DFT results

Compound; Case; Theory; Remark; Nuclear quadrupole coupling constant C_Q of ¹⁷O [MHz]; Quadrupole asymmetry parameter η
low-density a-InGaZnO4 (ρ = 5.53 g/cm³); "O atom (bonded to 1 In, 1 Ga and 1 Zn; 3.72 Å from the defect) at an O vacancy holding one H (charge +1; as H on metal; the missing O was bonded to 2 In and 1 Zn; nearest metals In at 1.9 Å, In at 2.0 Å, In at 3.2 Å, Zn at 3.4 Å and In at 3.4 Å)"; r2SCAN; "such values missed their lab check; a learned potential made the glass; includes a lasting rearrangement of the glass"; 3.37; 0.62